Simulation summary

[r²SCAN ΔSCF on HSE06 geometries] SiO2 on Si(111) (model 2), O atom (bonded to 2 Si at 1.61 to 1.66 Å with an angle of 140°; 3.7 Å from the defect's centre; at the interface) at a Si dangling bond (backed by three Si, a centre of the Pb family) (charge -1; 1.2 Å into the Si from the interface) in a stack (remark: atoms' shifts narrowly missed their lab check; one small model of the interface): O 1s core-level shift relative to the same atom in the defect-free structure = -0.42 eV
[LAK ΔSCF on r²SCAN geometries] non-crystalline Ga-Zn oxide of metal composition Ga:Zn = 1:1, O atom (neighbours Ga at 1.87 Å (which has 4 O), Ga at 1.90 Å (3 O), Zn at 2.05 Å (4 O); 2.06 Å from the defect) at an O vacancy (charge 0; the missing O was bonded to 2 Ga and 1 Zn; nearest metals Ga at 1.4 Å, Zn at 1.9 Å, Ga at 2.0 Å, Ga at 3.3 Å and Ga at 3.4 Å) (remark: not checked against measurements; a learned potential made the glass): O 1s core-level binding energy shift relative to the O average in the defect-free film = -0.48 eV
[r²SCAN ΔSCF] low-density amorphous InGaZnO4 (4.75 g/cm³), hydroxyl's O at interstitial H (charge -1; with two electrons trapped on metals) (remark: a learned potential made the glass; without the cell's charged background, about 0.2 eV higher per unit of positive charge; some sites may ionize in a larger cell; some sites aren't minima in HSE06; some sites include a lasting rearrangement of the glass; most sites are probably less stable than at charge +1): mean shift in O 1s core-electron binding energy (ΔCEBE) across 34 sites, measured from the oxygen average in the defect-free film = 1.09 eV, lowest O 1s core-level shift among 34 sites, relative to the mean O 1s binding energy of the defect-free film = -0.10 eV, maximum ΔE_B(O 1s) over 34 sites, referenced to the mean for O in the defect-free film = 2.08 eV
[r²SCAN ΔSCF] non-crystalline In-Ga oxide of metal composition In:Ga = 2:1, O atom (of a hydroxyl; neighbours Ga at 1.99 Å (which has 5 O), Ga at 2.01 Å (6 O), In at 2.31 Å (6 O); H at 1.022 Å; 1.02 Å from the defect) at interstitial H (charge +1; as a hydroxyl; nearest metals Ga at 2.4 Å, Ga at 2.4 Å, Ga at 2.4 Å, In at 2.8 Å and In at 2.9 Å) (remark: a learned potential made the glass; without the cell's charged background, about 0.2 eV higher per unit of positive charge): O 1s core-level binding energy shift relative to the O average in the defect-free film = 1.32 eV
[r²SCAN ΔSCF on r²SCAN+rVV10 geometries] pristine (-111) facet of m-HfO2, O atom (in ClOS; bonded to S, and to Hf of the surface) of reacted SOCl2 (split into ClOS (on Hf and O) and Cl (on Hf)), adsorbed at a surface density of 0.76 × 10¹⁴ per cm² (remark: not checked against measurements; other products may be lower): O 1s XPS chemical shift referenced to the O atom bonded to S in the free SOCl2 molecule = -1.31 eV, initial-state contribution to the O 1s core-level shift relative to O bonded to S in gas-phase SOCl2 = 0.27 eV, final-state contribution to the O 1s core-level shift relative to O bonded to S in gas-phase SOCl2 = -1.58 eV
[HSE06 ΔSCF on r²SCAN geometries] amorphous Ga-Zn oxide (Ga:Zn = 5:1), O atom (of those within 4 Å) whose 1s level changes most at an O vacancy (charge +2) (remark: not checked against measurements; a learned potential made the glass; without the cell's charged background, about 0.2 eV higher per unit of positive charge; some sites include a lasting rearrangement of the glass): mean shift in O 1s core-electron binding energy (ΔCEBE) across 35 sites, measured from the oxygen average in the defect-free film = 0.52 eV, lowest O 1s core-level shift among 35 sites, relative to the mean O 1s binding energy of the defect-free film = -0.60 eV, maximum ΔE_B(O 1s) over 35 sites, referenced to the mean for O in the defect-free film = 1.72 eV, O 1s core-level binding energy shift relative to the O average in the defect-free film, averaged over the 6 sites bonded to 2 Ga and 1 Zn = 0.07 eV, average O 1s chemical shift for oxygen bonded to 3 Ga (20 sites, relative to the mean oxygen binding energy in the defect-free film) = 0.76 eV, O 1s core-level binding energy shift relative to the O average in the defect-free film, averaged over the 5 sites bonded to 3 Ga and 1 Zn = 0.34 eV
[LAK ΔSCF on r²SCAN geometries] amorphous phase of In-Ga-Zn-O with 1:4:1 cation stoichiometry, O atom (neighbours Ga at 1.94 Å (which has 5 O), In at 2.13 Å (5 O), Ga at 2.15 Å (5 O), In at 2.18 Å (6 O); 2.41 Å from the defect) at an O vacancy holding one H (charge +1; as H on metal; the missing O was bonded to 1 In, 2 Ga and 1 Zn; nearest metals Ga at 1.8 Å, Zn at 2.1 Å, Ga at 2.3 Å, In at 2.4 Å and Ga at 3.5 Å) (remark: not checked against measurements; a learned potential made the glass; without the cell's charged background, about 0.2 eV higher per unit of positive charge): O 1s core-level binding energy shift relative to the O average in the defect-free film = 0.31 eV
[LAK ΔSCF on r²SCAN geometries] amorphous In-Ga oxide (In:Ga = 3:1), O atom (neighbours In at 2.06 Å (which has 6 O), In at 2.06 Å (5 O), In at 2.17 Å (6 O)), defect-free, quenched sample 8 (remark: not checked against measurements; a learned potential made the glass): O 1s core-level binding energy shift relative to the O average in the defect-free film = -0.57 eV
[PBEsol ΔSCF on r²SCAN geometries] HfSiO4 (I41/amd), F on O's site next to Y on Hf's site, charge 0, atom: O with 1 Si at 1.61 Å, 1 Hf at 2.18 Å and 1 Y at 2.21 Å, 2.2 Å from the defect (remark: such values missed their lab check): O 1s binding energy shift with respect to the pristine bulk = -0.35 eV
[HSE06 ΔSCF on r²SCAN+rVV10 geometries] adsorbate-free β-Si3N4(0001), O atom (in C3H7O; bonded to C, and to Si of the surface) of reacted iPrOH (split into C3H7O (on Si) and H (on N)), adsorbed at a surface density of 0.67 × 10¹⁴ per cm² (remark: not checked against measurements; the surface is metastable, as it has a lower form; other products may be lower): O 1s core-level shift (CLS) vs. O bonded to H and C in gas-phase iPrOH = -1.58 eV
[LAK ΔSCF on r²SCAN geometries] amorphous phase of In-Ga-Zn-O with 1:2:1 cation stoichiometry, O atom (of a hydroxyl; neighbours In at 2.15 Å (which has 6 O), In at 2.36 Å (6 O), In at 2.47 Å (6 O); H at 0.972 Å; 0.97 Å from the defect) at interstitial H (charge -1; as a hydroxyl; nearest metals In at 2.7 Å, In at 2.9 Å, Ga at 3.1 Å, Ga at 3.2 Å and In at 3.2 Å) (remark: a learned potential made the glass; metals trap two of the electrons, and in HSE06 such forms are almost never as stable as charge +1; includes a lasting rearrangement of the glass; without the cell's charged background, about 0.2 eV higher per unit of positive charge): O 1s core-level binding energy shift relative to the O average in the defect-free film = 1.21 eV
[r²SCAN ΔSCF] hexagonal La2O3 (P-3m1), F on O's site next to Si on La's site, charge +2, on the O site with 6 La at 2.73 Å, atom: O with 1 Si at 1.65 Å and 3 La at 2.65 to 2.85 Å, 1.7 Å from the defect (remark: such values missed their lab check): O 1s binding energy shift with respect to the corresponding site in the pristine bulk = 1.31 eV, O 1s core-level binding energy shift relative to the average over O sites in the perfect crystal = 1.44 eV, initial-state O 1s binding-energy shift with respect to the corresponding site in the pristine crystal = 0.71 eV, core-hole screening component of the oxygen 1s XPS chemical shift vs. the same crystallographic site in the defect-free crystal = 0.60 eV
[LAK ΔSCF on r²SCAN geometries] amorphous phase of In-Ga-Zn-O with 10:1:1 cation stoichiometry, O atom (neighbours Ga at 1.86 Å (which has 4 O), In at 2.03 Å (5 O), In at 2.10 Å (6 O)), pristine structure from quench run 7 (remark: not checked against measurements; a learned potential made the glass): O 1s core-level binding energy shift relative to the O average in the defect-free film = 0.20 eV
[PBEsol ΔSCF on r²SCAN geometries] c-BN, Mg_B-O_N associate, charge 0, atom: O with 3 B at 1.58 Å and 1 Mg at 1.81 Å, part of the defect (remark: such values missed their lab check): ΔE_B(O 1s) relative to O_N (q = +1) = -1.00 eV
[LAK ΔSCF on r²SCAN geometries] non-crystalline Ga-Zn oxide of metal composition Ga:Zn = 1:5, O atom (neighbours Ga at 1.92 Å (which has 4 O), Zn at 1.93 Å (4 O), Zn at 2.10 Å (4 O), Zn at 2.13 Å (4 O)), pristine structure from quench run 5 (remark: not checked against measurements; a learned potential made the glass): O 1s core-level binding energy shift relative to the O average in the defect-free film = 0.14 eV
[PBEsol ΔSCF on r²SCAN+rVV10 geometries] α-cristobalite SiO2(101) with 4.9 Si-H per nm², O atom (in C2H5O2; bonded to C, and to Si of the surface) of reacted acetic acid (turned into C2H5O2 (with H from the slab, on Si)), coverage 0.61 per nm² (remark: not checked against measurements; other products may be lower): O 1s XPS chemical shift referenced to the O atom bonded to C in the free AcOH molecule = -0.64 eV
[PBEsol ΔSCF on HSE06 geometries] SiO2 film on (1-100)-oriented 4H-SiC, O atom (bonded to 3 Si at 1.72 to 1.84 Å; 4.8 Å from the defect's centre; 5.9 Å into the amorphous SiO2 from the other interface) at an O vacancy (charge +2; 4.6 Å into the amorphous SiO2 from the interface) in a stack (remark: atoms' shifts narrowly missed their lab check; one small model of the interface; atoms move off their sites; not converged with the cell's size): O 1s binding energy shift relative to the average inside the defect-free amorphous SiO2 = 2.81 eV, O 1s binding energy shift due to initial-state effects, relative to the line averaged over the interior of the amorphous SiO2 before the defect is introduced = 3.13 eV
[HSE06 ΔSCF on r²SCAN geometries] non-crystalline In-Zn oxide of metal composition In:Zn = 2:1, O atom (of a hydroxyl; neighbours In at 2.25 Å (which has 5 O), In at 2.29 Å (6 O), In at 2.32 Å (6 O); H at 0.971 Å; 0.97 Å from the defect) at interstitial H (charge +1; as a hydroxyl; nearest metals Zn at 2.4 Å, In at 2.6 Å, Zn at 2.8 Å, In at 2.9 Å and In at 2.9 Å) (remark: a learned potential made the glass; without the cell's charged background, about 0.2 eV higher per unit of positive charge): O 1s core-level binding energy shift relative to the O average in the defect-free film = 1.50 eV
[r²SCAN ΔSCF on HSE06 geometries] o-Hf0.5Zr0.5O2(100) on a-SiO2, O atom (bonded to 2 Hf at 2.08 to 2.17 Å and 1 Zr at 2.12 Å; 2.7 Å from the defect's centre; 1.9 Å into the orthorhombic Hf0.5Zr0.5O2 from the interface) at an O vacancy with added 2 F (charge 0; at the interface) in a stack (remark: atoms' shifts narrowly missed their lab check; one small model of the interface; the alloy is an ordered stand-in): O 1s core-level shift relative to the same atom in the defect-free structure = 0.03 eV
[r²SCAN ΔSCF] amorphous Ga-Zn oxide (Ga:Zn = 2:1), O atom (neighbours Ga at 1.82 Å (which has 4 O), Zn at 1.87 Å (4 O), Zn at 2.02 Å (4 O); 3.33 Å from the defect) at an O vacancy holding one H (charge -1; as H on metal; the missing O was bonded to 3 Ga; nearest metals Ga at 1.2 Å, Ga at 1.8 Å, Ga at 2.8 Å, Ga at 2.9 Å and Zn at 3.5 Å) (remark: not checked against measurements; a learned potential made the glass; metals trap two of the electrons; without the cell's charged background, about 0.2 eV higher per unit of positive charge): O 1s core-level binding energy shift relative to the O average in the defect-free film = -0.76 eV
[PBEsol ΔSCF on HSE06 geometries] a-HfO2-coated a-In3GaZn2O8, O atom (bonded to 1 Zn at 1.98 Å and 2 Hf at 2.02 to 2.04 Å; 2.2 Å from the defect's centre; 1.5 Å into the amorphous HfO2 from the interface) at an O vacancy with added NH (charge +2; 0.4 Å into the amorphous In3GaZn2O8 from the interface) in a stack (remark: atoms' shifts narrowly missed their lab check; one small model of the interface; includes a wider rearrangement of the stack; the passivant doesn't stay bonded at the defect; a lower structure may be missing): O 1s core-level shift relative to the same atom in the defect-free structure = 0.54 eV, initial-state contribution to the O 1s core-level shift relative to the same atom without the defect = 0.45 eV, final-state term of ΔE_B(O 1s) relative to the same atom in the defect-free model = 0.09 eV
[r²SCAN ΔSCF on r²SCAN+rVV10 geometries] hydroxyl-terminated α-Al2O3(0001) at a bridging OH coverage of 15.3 nm⁻², O atom (in C10H14IrO4; bonded to C and Ir; O-C 1.28 Å, O-Ir 1.99 Å; one of 2 alike) of the adsorbed product of the step O-H* + Ir(acac)3 → O-Ir(acac)2* + Hacac, adsorbed at a surface density of 0.73 × 10¹⁴ per cm² (remark: not checked against measurements; the product may have lower forms): core-level O 1s binding-energy shift (relative to O bonded to C and Ir in gaseous Ir(acac)3) = -0.75 eV, initial-state part of the O 1s shift (relative to O bonded to C and Ir in gaseous Ir(acac)3) = -0.04 eV
[HSE06 ΔSCF] amorphous SiO2 on amorphous InGaZnO4, O atom (bonded to 1 H at 0.97 Å and 2 In at 2.09 to 2.13 Å; bonded to the added H; 0.9 Å into the amorphous InGaZnO4 from the interface) at a Ga vacancy with added 2 H (charge +1; 2.1 Å into the amorphous InGaZnO4 from the interface) in a stack (remark: atoms' shifts narrowly missed their lab check; one small model of the interface; includes a wider rearrangement of the stack; an unsure alignment; atoms move off their sites): O 1s core-level shift relative to the same atom in the defect-free structure = 1.68 eV
[HSE06 ΔSCF on r²SCAN geometries] non-crystalline In-Ga oxide of metal composition In:Ga = 1:2, O atom (neighbours Ga at 1.87 Å (which has 4 O), In at 2.11 Å (5 O), In at 2.19 Å (6 O); 2.53 Å from the defect) at an O vacancy (charge +2; the missing O was bonded to 3 Ga; nearest metals Ga at 1.9 Å, Ga at 2.2 Å, Ga at 2.6 Å, In at 2.8 Å and Ga at 3.1 Å) (remark: not checked against measurements; a learned potential made the glass; includes a lasting rearrangement of the glass; without the cell's charged background, about 0.2 eV higher per unit of positive charge): O 1s core-level binding energy shift relative to the O average in the defect-free film = 0.32 eV
[r²SCAN ΔSCF on HSE06 geometries] a-Al2O3-coated a-In3GaZn2O8, O atom (bonded to 2 Al at 1.74 to 1.78 Å with an angle of 121°; 2.4 Å from the defect's centre; 0.4 Å into the amorphous In3GaZn2O8 from the interface) at C on O's site with added H (charge +5; 0.7 Å into the amorphous In3GaZn2O8 from the interface) in a stack (remark: atoms' shifts narrowly missed their lab check; one small model of the interface; includes a wider rearrangement of the stack; an unsure alignment; atoms move off their sites): O 1s core-level shift relative to the same atom in the defect-free structure = -0.73 eV
[r²SCAN ΔSCF on HSE06 geometries] amorphous Al2O3 on β-Ga2O3(-201), O atom (bonded to 1 H at 0.99 Å and 2 Al at 1.79 to 1.83 Å; bonded to the added H; 3.7 Å into the amorphous Al2O3 from the interface) at interstitial H (charge +1; 4.5 Å into the amorphous Al2O3 from the interface) in a stack (remark: atoms' shifts narrowly missed their lab check; one small model of the interface; the glass has partly ordered; includes a wider rearrangement of the stack): O 1s core-level shift relative to the same atom in the defect-free structure = 1.42 eV
[LAK ΔSCF on r²SCAN geometries] non-crystalline In-Zn oxide of metal composition In:Zn = 1:1, O atom (neighbours Zn at 1.93 Å (which has 4 O), Zn at 1.97 Å (3 O), In at 2.21 Å (5 O), In at 2.49 Å (5 O); 2.77 Å from the defect) at an O vacancy with one H 2.2 Å away (charge -1; as H on metal; the missing O was bonded to 2 In and 1 Zn; the metals nearest to the vacant site are In at 1.6 Å, In at 1.8 Å, Zn at 2.3 Å, In at 3.2 Å and In at 3.3 Å) (remark: not checked against measurements; a learned potential made the glass; the structure isn't a minimum in HSE06; it may ionize in a larger cell; metals trap two of the electrons, and in HSE06 such forms are almost never as stable as charge +1; without the cell's charged background, about 0.2 eV higher per unit of positive charge): O 1s core-level binding energy shift relative to the O average in the defect-free film = 0.06 eV
[r²SCAN ΔSCF] monoclinic HfO2(010) sandwiched between Mo(110) electrodes with 5.6 additional O atoms/nm², O atom (bonded to 1 Hf at 1.97 Å and 2 Mo at 2.00 to 2.08 Å; 4.1 Å from the defect's centre; 1.2 Å outside the electrode's outer plane) at Al on Hf's site (3.3 Å into the monoclinic HfO2(010) from the electrode's outer plane) in a stack (remark: atoms' shifts narrowly missed their lab check; one small model of the interface; atoms move off their sites; the shift's zero is unsure by a few tenths of an eV): O 1s binding energy shift referenced to the average in defect-free monoclinic HfO2(010) at 3–5.5 Å from the metal = -0.22 eV
[r²SCAN ΔSCF] amorphous In-Ga-Zn oxide (In:Ga:Zn = 1:1:2), O atom (neighbours Zn at 1.91 Å (which has 4 O), Zn at 2.02 Å (4 O), Zn at 2.03 Å (4 O), In at 2.19 Å (5 O)), defect-free, quenched sample 8 (remark: not checked against measurements; a learned potential made the glass): O 1s core-level binding energy shift relative to the O average in the defect-free film = 0.49 eV
[HSE06 ΔSCF on r²SCAN geometries] amorphous phase of In-Ga-Zn-O with 2:1:1 cation stoichiometry, O atom (neighbours Ga at 1.83 Å (which has 4 O), Zn at 1.94 Å (4 O), In at 2.11 Å (5 O); 3.02 Å from the defect) at an O vacancy (charge +2; the missing O was bonded to 1 In, 2 Ga and 1 Zn; nearest metals Ga at 2.1 Å, Ga at 2.3 Å, In at 2.7 Å, Ga at 3.0 Å and Zn at 3.0 Å) (remark: not checked against measurements; a learned potential made the glass; includes a lasting rearrangement of the glass; without the cell's charged background, about 0.2 eV higher per unit of positive charge): O 1s core-level binding energy shift relative to the O average in the defect-free film = 0.35 eV
[PBEsol ΔSCF on r²SCAN geometries] tetragonal O3SrTi (#140), Al_Ti-Nb_Ti associate, charge 0, atom: O with 1 Al at 1.92 Å, 1 Nb at 1.96 Å and 4 Sr at 2.74 to 2.82 Å, 1.9 Å from the defect (remark: such values missed their lab check): O 1s binding energy shift with respect to the corresponding site in the pristine bulk = 0.31 eV, O 1s core-level binding energy shift relative to the average over O sites in the perfect crystal = 0.32 eV
[LAK ΔSCF on r²SCAN geometries] amorphous phase of In-Ga-Zn-O with 2:3:1 cation stoichiometry, O atom (neighbours Zn at 1.98 Å (which has 5 O), In at 2.14 Å (6 O), In at 2.22 Å (4 O), In at 2.35 Å (6 O); 3.53 Å from the defect) at an O vacancy (charge 0; the missing O was bonded to 1 In, 1 Ga and 1 Zn; nearest metals In at 1.8 Å, Ga at 2.0 Å, Zn at 2.2 Å, In at 3.3 Å and In at 3.5 Å) (remark: not checked against measurements; a learned potential made the glass; includes a lasting rearrangement of the glass): O 1s core-level binding energy shift relative to the O average in the defect-free film = -0.48 eV